Computed values

Q: What does optB88-vdW//rev-vdW-DF2 give for the Mo(321) surface reaction C6H6* + O* → c-CCHCHCHCHCH* + OH* (remark: not checked against measurements)?
A: The ΔE_rxn (species adsorbed separately) is 0.65 eV.

Task: estimate the RPBE//rev-vdW-DF2 result for the reaction Ru(CH2CHCHCH2)(PhEt)* + O* → Ru(CH2CHCHCH2)* + cyclo[C(CH2CH3)(O)CHCHCHCHCH]* on Ru(0001) (PhEt: ethylbenzene) (remark: this method puts whole depositions too far uphill).
Answer: ΔE_rxn (species adsorbed separately) 0.11 eV